Calculated properties

r2SCAN+rVV10 predicts that orthorhombic antipolar Hf$_{0.5}$Zr$_{0.5}$O$_{2}$ (space group No. 61, Pbca) containing zinc on 3.12% of its cation sites and charge-balancing oxygen vacancies on 1.56% of its O sites (on a (001) polar-phase template at -2% epitaxial strain, in its own energetically favored orientation, one Zr$_{16}$Hf$_{15}$ZnO$_{63}$ quasirandom configuration) has an effective coordination number of Zn of 5.8, a mean interatomic distance from Zn to its bonded neighbors of 2.141 Å, an effective coordination number of Hf of 6.7, a mean interatomic distance from Hf to its bonded neighbors of 2.126 Å, an effective coordination number of Zr of 6.8 and a mean interatomic distance from Zr to its bonded neighbors of 2.147 Å.
GGA-PBEsol gives the Bi impurity at the Mo(110)/bcc-Ta(110) coincidence-site-lattice interface (solute coverage 1 atom per 0.63 nm², 9:8 coincidence cell, 19.5° rotation, Ta strained 1.1% and 1.1%) (remark: not checked against measurements; an idealized interface, with no sites tried inside the Ta; an atom of the conductor has entered the other material) an energy change on moving the solute from a substitutional site in bulk Mo to the most stable segregation site of -0.19 eV.
r2SCAN ΔSCF gives an In atom (with a share of the trapped electrons; neighbours O at 2.13, 2.14, 2.15 and 2.45 Å; nearest metal Zn at 2.76 Å; 1.9 Å from the defect) at an O vacancy (charge 0; the missing O was bonded to 1 In and 2 Zn; nearest metals Zn at 1.4 Å, Zn at 1.7 Å, In at 1.9 Å, Zn at 3.4 Å and Zn at 3.5 Å) in amorphous In-Zn oxide (In:Zn = 1:1) (remark: not checked against measurements; a learned potential made the glass) an E$_{B}$(In 3d) − ⟨E$_{B}$(In 3d, defect-free film)⟩ of 0.08 eV.
r2SCAN-D4/SMD//B3LYP-D4 predicts that the aqueous cleavage of the Ti-O bond of Ti(OH)3-OTi(OH)3 (a cluster model of TiO2) by H3PO4 (1 further explicit water, etchant at 1 mol/L, a path on which the metal first binds the new group) (remark: this method missed its lab check; in ωB97M-V/SMD it lies below a neighboring minimum, so is no barrier from that side; includes the metal's uptake of water; the metal may hold too few waters; forms with a further bridge, which can be much lower, were left out) has a relative Gibbs energy of TS4 (Ti-O bond breaking, 25 °C, separated reactants set to zero) of -2.6 kJ mol⁻¹.
r2SCAN with half a core hole predicts that an O atom (neighbours Zn at 1.96 Å (which has 4 O), Zn at 2.02 Å (4 O), In at 2.15 Å (5 O), In at 2.20 Å (5 O)) in amorphous InGaZnO_x (In/Ga/Zn molar ratio 2/3/1) (melt-quench model no. 1, without defects, 1 eV smearing, energy calibration from the experimental ZnO peak position) (remark: such values missed their lab check; a learned potential made the glass) has an oxygen K-edge photoabsorption onset (defined by σ reaching 0.25 Mb) of 531.65 eV, an absorption-weighted mean photon energy ⟨E⟩ at the O K edge from 528 to 548 eV of 538.78 eV, an O K-edge XAS peak position (1st of 3 peaks) of 533.2 eV, an energy position of oxygen K-edge XANES peak 2 of 3 of 535.6 eV and a hν at O K-edge XAS peak 3 of 3 of 545.7 eV.
LDA on r2SCAN+rVV10 geometries gives a short-circuited Pt(111)/Hf$_{0.5}$Zr$_{0.5}$O$_{2}$(111)/Pt(111) capacitor with the film in the ferroelectric Pca2_1 phase (6 cation planes thick, ordered alloy, fcc Pt strained to fit the film, abrupt single-domain model, polarization counted from cubic fluorite, with 1 O removed for each outermost cation at its top interface, polarized toward the top interface) (remark: the same calculation in HSE06 missed its lab check; an electrode reconstructed; the film became polar in the plane at an interface) a conduction-band offset from the electrode Fermi level (P away from the interface) of 1.85 eV, a Schottky barrier for electrons Φ$_{Bn}$ (P toward the contact) of 0.98 eV, a Schottky barrier for holes Φ$_{Bp}$ (P away from the contact) of 2.08 eV and a p-type Schottky barrier with polarisation pointing towards the interface of 2.95 eV.
BEEF-vdW on rev-vdW-DF2 geometries gives an ordered monolayer of the phosphonic acid C7H9O3P (R-PO(OH)2 → RPO3H* + H*, R = benzyl, H* on a surface anion) on TiO$_{2}$(101) (anatase, clean surface) (2.58 molecules/nm², 1 per cell) (remark: not checked against measurements; protons moved, so the layer isn't quite the equation's product) a reaction energy per molecule relative to the uncoated surface and gas-phase molecules (negative = favorable) of -1.94 eV.
r2SCAN ΔSCF gives an In atom (neighbours O at 2.03, 2.08, 2.09 and 2.10 Å; nearest metal In at 3.13 Å; 2.41 Å from the defect) at an O vacancy (charge +2; the missing O was bonded to 4 In; nearest metals In at 2.2 Å, In at 2.4 Å, In at 2.5 Å, In at 2.7 Å and In at 3.6 Å) in amorphous InGaZnO_x (In/Ga/Zn molar ratio 4/1/1) (remark: not checked against measurements; a learned potential made the glass; without the cell's charged background, about 0.2 eV higher per unit of positive charge) an E$_{B}$(In 3d) − ⟨E$_{B}$(In 3d, defect-free film)⟩ of 0.77 eV.
CCSD(T)//ωB97X-D3(BJ) predicts that the electron-induced dipolar dissociation of gaseous C$_{6}$F$_{6}$ into F⁻ and C$_{6}$F$_{5}$⁺ (parent molecule: hexafluorobenzene) (remark: not checked against measurements; a ground state's spin is unsure) has a thermochemical onset at 0 K of 11.68 eV.
HISS gives near-interface V_N, SiO$_{2}$ on the polar faces of GaN (5.9 Å deep in GaN, interface 2, N-face (000-1) GaN/SiO$_{2}$) (remark: one site in one model; shallow levels aren't counted) a stable charge state q at E$_{F}$ = E$_{V}$ (GaN) of 3 e and a q(E$_{F}$ = E$_{CBM}$), GaN of -1 e.
HSE06 on r2SCAN geometries gives amorphous InGaZnO_x (In/Ga/Zn molar ratio 1/1/2) (defect-free) (remark: such values missed their lab check; a learned potential made the glass) a highest average absolute ⁶⁷Zn quadrupole coupling constant C_Q of 8 quenched models of 25.3 MHz, a 1σ spread of the average magnitude of the ⁶⁷Zn nuclear quadrupole coupling constant (C_Q) over 8 quenched structures of 1.4 MHz, a mean size of the quadrupole coupling C_Q of ⁷¹Ga, mean over 8 quenched samples of 16.0 MHz, a mean size of the quadrupole coupling C_Q of ⁷¹Ga, lowest of 8 quenched samples of 14.0 MHz, an average magnitude of the ⁷¹Ga quadrupole coupling constant C_Q, maximum of 8 quenched samples of 17.6 MHz and a 1σ scatter of the mean quadrupole coupling constant magnitude C_Q of ⁷¹Ga over 8 quenched samples of 1.3 MHz.
ωB97M-V/SMD//B3LYP-D4 predicts that the reaction intermediate for W–O bond cleavage by F⁻ in WO$_{2}$(OH)-OWO$_{2}$OH (WO$_{3}$ cluster model) in aqueous solution (no further explicit waters, etchant at 1 mol/L, a path on which the metal first binds the new group; at this point: with the bond whole and a new group other than water on the metal) has a W-O Wiberg bond order (bond to the leaving group) of 0.78, an IAO net charge q(W) of the central atom of 2.15 e, an IAO charge on the leaving O of -0.84 e and a W–F Wiberg index for the newly created bond of 0.59.
HSE gives P21/c ZrO$_{2}$ with 12.5% of the cations replaced by La and 6.25% by Mo (zero stress, one Zr$_{26}$La$_{4}$Mo$_{2}$O$_{64}$ special quasirandom structure (SQS)) (remark: not checked against measurements; the monoclinic phase is strongly distorted) a calculated E$_{gap}$ (counting any defect levels) of 3.57 eV.
HSE gives a platinum-for-lead substitution in rock-salt PbSe (remark: a further charge may be stable; a charge may not be stable; a lower state may be missing; this method missed its lab check) a maximum stable charge state, q$_{max}$ of 2 e.
HISS + one-dimensional multiphonon theory with HSE06 coupling predicts that a defect pair of a beryllium-for-gallium substitution and the nitrogen vacancy in Ga1 N1 (spin state with total moment 0 μB for defect charge +2 and 1 μB for defect charge +1) (remark: one charge is never the lowest (negative U); from an extrapolated curve; other routes probably dominate; such values missed their lab check badly, and real capture can be far faster) has a direct nonradiative multiphonon electron capture cross section at T = 300 K, initial charge state +2 of 5.9e-18 cm².
r2SCAN+rVV10 gives the band of the bend of OH bonded to Ga and In (the higher in wavenumber of 2 such; one mode per cell) at the reacting site before the step O-H* + Si(OEt)4 → O-Si(OEt)3* + EtOH on amorphous InGaZnO$_{4}$ with a surface OH density of 6.9 nm⁻² (1.2 nm² per periodic cell) (remark: not checked against measurements; one small patch, and a learned potential made the glass) an IR intensity per cell with the field normal to the surface of 8.5 km/mol.